Calculated properties

crystal & functional & Rh–F distance in the transition state, breaking bond [Å] & F–B distance in the transition state, forming bond [Å] & imaginary frequency of the transition state (magnitude, rigid slab) [cm-1] & net adsorbate charge at the transition state from Bader analysis [e] & zero-point energy contribution to the forward activation barrier [eV] \\
\hline
reaction RhF6* + B* → RhF5* + BF* on the Rh(111) surface & rev-vdW-DF2 & 1.89 & 2.81 & 39 & -0.96 & -0.01 \\